Calculated properties

Ca-doped wurtzite ZnO with Ca on 4.17% of cation sites, zero pressure, single Zn46Ca2O48 SQS realization, uniform (no nucleation or domain walls) switching through the layered hexagonal structure / r²SCAN+rVV10 (remark: this method missed its lab check; real films switch at far lower fields) / forward-switching intrinsic E_c, from the steepest gradient of the energy–polarization path 16.8 MV/cm / intrinsic E_c from the steepest slope of the path (backward) 16.8 MV/cm
polar orthorhombic (Pca21) Hf0.5Zr0.5O2 with Ti on 6.25% of the cation sites, (001) film under -2% biaxial strain, one quasirandom Hf15Zr15Ti2O64 supercell, lowest of the unconstrained polarization-reversal paths found, 32 f.u. reversed / HSE06 on r²SCAN+rVV10 geometries (remark: not checked against measurements; the path passes a structure below both polar states) / polarization switching barrier 32.9 meV per formula unit
gas-phase dissociative electron attachment e⁻ + RhCp(CO) → RhCp⁻ + CO / PBE0-D3(BJ)//ωB97X-D3(BJ) (remark: not checked against measurements; a ground state's spin is unsure) / reaction threshold energy from thermochemistry at 0 K 1.39 eV
antiferrodistortive SrTiO3, Ti vacancy defect (v_Ti), charge -4, atom: Ti with 6 O at 1.78 to 2.05 Å, 3.9 Å from the defect / PBEsol ΔSCF on r²SCAN geometries (remark: such values missed their lab check, which had only other elements) / Ti 2p core-electron binding energy shift (ΔCEBE) relative to the pristine lattice -0.40 eV
gas-phase dissociative ionization e⁻ + AlMe2(AsH3) → AlMe2⁺ + AsH3 + 2 e⁻ / CCSD(T)//ωB97X-D3(BJ) (remark: not checked against measurements) / reaction threshold energy from thermochemistry at 0 K 6.45 eV
tetragonal Ti2N (P42/mnm), Si diffusing by the vacancy mechanism, substitutional on the Ti site, paired with V_Ti / RPBE on r²SCAN geometries (remark: not checked against measurements; activation energies built on it missed their lab check) / barrier to long-range 3D migration 2.06 eV / highest saddle-point energy for solute jumps, relative to the most stable solute–vacancy pair 1.98 eV
Al2O3 on cation-terminated In0.5Ga0.5As(001), O atom (bonded to 4 Al at 1.86 to 2.05 Å; 5.2 Å from the defect's centre; 5.2 Å into the amorphous Al2O3 from the interface) at an O vacancy (charge +2; 5.8 Å into the amorphous Al2O3 from the interface) in a stack / PBEsol ΔSCF on HSE06 geometries (remark: atoms' shifts narrowly missed their lab check; one small model of the interface; the alloy is an ordered stand-in; atoms move off their sites) / ΔBE (O 1s, same atom, with defect minus without) 1.65 eV / O 1s initial-state shift referenced to the same atom without the defect 1.79 eV / screening part of the defect-induced O 1s core-level shift (same atom, with vs. without the defect) -0.14 eV
an isolated pair of neutral He and Tc atoms, lowest electronic state found, spin-unrestricted / scalar-relativistic r²SCAN / total spin squared ⟨S²⟩ at an interatomic distance of 1.3 Å 3.75 / total spin squared ⟨S²⟩ at an interatomic distance of 1.4 Å 3.75 / total spin squared ⟨S²⟩ at an interatomic distance of 1.5 Å 3.75 / total spin squared ⟨S²⟩ at an interatomic distance of 1.6 Å 8.76 / total spin squared ⟨S²⟩ at an interatomic distance of 1.8 Å 8.76 / total spin squared ⟨S²⟩ at an interatomic distance of 2 Å 8.76